Calculated properties

Formula, System, Method, Remark, Binding energy (positive if bound) relative to 2 separate atoms of interstitial F 5.4 Å into the amorphous In3GaZn2O8 (Fermi level at the VBM of amorphous In3GaZn2O8) [eV], Binding energy (positive if bound) relative to 2 separate atoms of interstitial F 5.4 Å into the amorphous In3GaZn2O8 (Fermi level at mid-gap of amorphous In3GaZn2O8) [eV], Binding energy (positive if bound) relative to 2 separate atoms of interstitial F 5.4 Å into the amorphous In3GaZn2O8 (Fermi level at the CBM of amorphous In3GaZn2O8) [eV]
an O vacancy with added 2 F near the interface of amorphous HfO2 on amorphous In3GaZn2O8, 2.9 Å into the amorphous In3GaZn2O8 from interface 1, DFT-HSE06, one site in one model; includes a wider rearrangement of the stack; a lower structure may be missing; not checked against measurements, -2.40, 2.13, 3.18